DFT results

the reaction WOF4* + B* → WOF3* + BF* on W(110) by rev-vdW-DF2 (remark: this method missed its lab check) → activation barrier with respect to the separately adsorbed reactants 0.73 eV
reaction Ni(tmeda)Cl2* + BH2* → Ni(tmeda)Cl* + BH2Cl* on Ni(111), tmeda: tetramethylethylenediamine by rev-vdW-DF2 (remark: this method missed its lab check; the path may rise further; the barrier may be far too high, as the path may not begin at the reactant's lowest pose; only an estimate, as no saddle converged) → activation barrier with respect to the separately adsorbed reactants 0.26 eV
CH2C* + O* → CHC* + OH* step on the (211) surface of Ir by r²SCAN+rVV10//rev-vdW-DF2 (remark: the same calculation in rev-vdW-DF2 missed its lab check; a lower path, on which other bonds change too, may exist) → activation barrier with respect to the separately adsorbed reactants 1.71 eV
reaction TiCpCl3* + SiH3* → TiCpCl2* + SiH3Cl* on Si-terminated C54-TiSi2(111) by RPBE//rev-vdW-DF2 (remark: only an estimate, as no saddle converged) → activation barrier with respect to the separately adsorbed reactants 1.02 eV
the reaction Mo(CH2CHCH2)4* + H* → Mo(CH2CHCH2)3* + CH3CHCH2* on Mo(110) by optB88-vdW//rev-vdW-DF2 (remark: the same calculation in rev-vdW-DF2 missed its lab check; a lower path, on which other bonds change too, may exist; only an estimate, as no saddle converged; further bonds break past the saddle) → activation barrier with respect to the separately adsorbed reactants 1.55 eV
surface step H2O* + I* → HI* + OH* on the Al/Co-terminated (110) face of CoAl by rev-vdW-DF2 (remark: this method missed its lab check) → activation barrier with respect to the separately adsorbed reactants 1.38 eV
the reaction MoF5* + SiCl3* → MoF4* + SiCl3F* on Si-terminated tetragonal MoSi2(112) by RPBE//rev-vdW-DF2 (remark: a lower path, on which other bonds change too, may exist; further bonds break past the saddle) → activation barrier with respect to the separately adsorbed reactants 1.30 eV
c-[C(CH2)CHCHCHCH]* + O* → c-[C(CH)CHCHCHCH]* + OH* on Rh(111) by rev-vdW-DF2 (remark: this method missed its lab check) → activation barrier with respect to the separately adsorbed reactants 1.66 eV
Langmuir–Hinshelwood step RuF5* + Si(CH3)3* → RuF4* + SiF(CH3)3* on Ru(0001) by rev-vdW-DF2 (remark: this method missed its lab check; a lower minimum lies just before the saddle; further bonds break past the saddle) → activation barrier with respect to the separately adsorbed reactants 0.48 eV
HCOOH* + I* → HCOO* + HI* step on the (111) surface of Cu by RPBE//rev-vdW-DF2 (remark: the top lies below the separated reactants or products) → activation barrier with respect to the separately adsorbed reactants 1.15 eV
Al(CH3CH(CH2)CH3)3* + CuI* → Al(CH3CH(CH2)CH3)3I* + Cu* on the Al-terminated θ-CuAl2(001) surface by RPBE//rev-vdW-DF2 (remark: only an estimate, as no saddle converged; further bonds break past the saddle) → activation barrier with respect to the separately adsorbed reactants 1.77 eV
the reaction Al(C2H5)2* + Ta(CH3)3Cl2* → Al(C2H5)2Cl* + Ta(CH3)3Cl* on Al-terminated Al3Ta(110) by r²SCAN+rVV10//rev-vdW-DF2 (remark: the same calculation in rev-vdW-DF2 missed its lab check; an adsorbed state has a lower form, perhaps behind a barrier; a lower minimum lies just before the saddle; the top lies below the separated reactants or products) → activation barrier with respect to the separately adsorbed reactants -0.86 eV
elementary step Al(CH3)2Cl* + TiCl4* → Al(CH3)2Cl2* + TiCl3* on the Al-terminated (110) surface of γ-TiAl by RPBE//rev-vdW-DF2 (remark: may include the slab's own magnetism; only an estimate, as no saddle converged) → activation barrier with respect to the separately adsorbed reactants 0.65 eV
the reaction H2* + O* → OH* + H* on Si-terminated tetragonal WSi2(112) by optB88-vdW//rev-vdW-DF2 (remark: the same calculation in rev-vdW-DF2 missed its lab check; the surface itself rearranges) → activation barrier with respect to the separately adsorbed reactants 0.81 eV
conversion of adsorbed Al(CH3)2 and adsorbed RhCl(CO)2 into adsorbed Al(CH3)2Cl and adsorbed Rh(CO)2 on Al/Rh-terminated RhAl(110) by optB88-vdW//rev-vdW-DF2 (remark: the same calculation in rev-vdW-DF2 missed its lab check) → activation barrier with respect to the separately adsorbed reactants 0.10 eV
conversion of adsorbed AlH(CH3)2Cl and adsorbed NiCl into adsorbed Al(CH3)2Cl and adsorbed NiHCl on Al/Ni-terminated NiAl(110) by RPBE//rev-vdW-DF2 (remark: only an estimate, as no saddle converged) → activation barrier with respect to the separately adsorbed reactants 0.35 eV
the reaction Ta(NH)Cl2* + H* → Ta(NH)Cl* + HCl* on N-terminated ε-TaN(10-11) by rev-vdW-DF2 (remark: this method missed its lab check; a lower path, on which other bonds change too, may exist; the barrier may be far too high, as the path may not begin at the reactant's lowest pose; the saddle is mainly another motion than the bond's breaking; a reactant or product has no intact minimum) → activation barrier with respect to the separately adsorbed reactants 3.68 eV
reaction MoOCl4* + SiH3* → MoOCl3* + SiH3Cl* on the Si-terminated Mo3Si(110) surface by rev-vdW-DF2 (remark: this method missed its lab check; further bonds break past the saddle) → activation barrier with respect to the separately adsorbed reactants 0.72 eV
the reaction Ir(Me-amd)* + H* → Ir* + HMe-amd* on Al/Ir-terminated IrAl(110), HMe-amd: N,N'-dimethylacetamidine, Me-amd: N,N'-dimethylacetamidinate by optB88-vdW//rev-vdW-DF2 (remark: the same calculation in rev-vdW-DF2 missed its lab check) → activation barrier with respect to the separately adsorbed reactants 1.24 eV
the reaction TiNF3* + H* → TiNF2* + HF* on N/Ti-terminated TiN(100) by r²SCAN+rVV10//rev-vdW-DF2 (remark: the same calculation in rev-vdW-DF2 missed its lab check; freeing the products takes more than this barrier; a reactant or product has no intact minimum) → activation barrier with respect to the separately adsorbed reactants 1.92 eV
the reaction CH3N(CH2)CHCN(CH3)CH3* + O* → CH3N(CH)CHCN(CH3)CH3* + OH* on Co(0001) by RPBE//rev-vdW-DF2 → activation barrier with respect to the separately adsorbed reactants 1.30 eV
reaction RhCp(CO)2* + H* → Rh(CO)2* + CpH* on Si-terminated MnP-type RhSi(011) (axes b < a < c) by optB88-vdW//rev-vdW-DF2 (remark: the same calculation in rev-vdW-DF2 missed its lab check; the path may rise further; a lower path, on which other bonds change too, may exist; only an estimate, as no saddle converged) → activation barrier with respect to the separately adsorbed reactants 1.13 eV